Crystal	System	Theory	Remark	Result
an O vacancy near the interface of amorphous HfO2 on amorphous Al2O3	1.9 Å into the amorphous Al2O3 from interface 1	TASK	one site in one model; a lower structure may be missing; the same calculation in HSE06 missed its lab check	+2/0 trap level above the valence band edge of amorphous HfO2 3.56 eV
O_i near the a-HfO2/a-SiO2 interface	located 1.3 Å inside the amorphous HfO2 layer from interface 1, coordinated by 3 Hf at charge +1 and by 1 Hf + 1 Si at charge -2	HISS	one site in one model; a metastable level in HSE06; includes a wider rearrangement of the stack; not converged with the cell's size; its depth differs with its charge; the same calculation in HSE06 missed its lab check	-1/-2 trap level above the valence band edge of amorphous HfO2 1.43 eV